DFT results

Compound	Symmetry	System	Functional	Remark	Result
RbKSn2O3	R-3m	-1% biaxial strain in the (0001) plane	HSE06@PBE	-	computed band gap 1.58 eV
NiBi2HfO6	R3	-	PBEsol	doubtful	hole mass (harmonic mean over directions) 3.880 m_e
Zn2NCl	P3m1	+2% biaxial strain in the (0001) plane	LDA	-	volume 16.1 Å³ per atom
MoSTe	R3m	+3.6% biaxial strain parallel to (0001)	PBE+D3(BJ)	-	lowest optical phonon at the zone centre (negative if imaginary) 159.6 cm⁻¹